First-principles data

- Rb$_3$Li$_3$ZnCd$_2$S$_6$ in F222: DFT-PBEsol energy of mixing from RbLiCdS2 and RbLiZnS2 in the I-4m2 structure -2.072 meV/atom, hole mass (harmonic mean over directions) 0.765 m_e